Simulation summary

WAlB (tungsten aluminum boride) (Cmcm) | DFT-r2SCAN | negative of the ratio of the real to the imaginary part of the permittivity at 450 nm: 0.00 | reflectivity at 450 nm: 45 % | absolute reflectance anisotropy between polarizations at 450 nm: 10 points
Ti2RuC (I4mm) | DFT-r2SCAN | negative of the ratio of the real to the imaginary part of the permittivity at 450 nm: 0.00 | reflectivity at 450 nm: 60 % | absolute reflectance anisotropy between polarizations at 450 nm: 1 points